Simulation summary

| formula | symmetry | system | method | result |
|---|---|---|---|---|
| ScPb2BiO6 | P21/c | (010) surface, 5.8 Å film | r2SCAN+rVV10 | electron affinity 3.7 eV |
| TiTaMoRu | F-43m | Bi substituting for Ta, 1 in 8 | PET-OMat-S (machine-learned potential) | substitution energy 2.3 eV |
| trigonal LuAgTe2(11-20) surface | P-3m1 | 10.6-Å-thick slab | r2SCAN meta-GGA | calculated smallest direct gap 1.289 eV |
| SrCoNiP2 | I-4m2 | (100) surface, 3.8 Å film | HSEsol | largest spin moment on one atom 1.245 μB |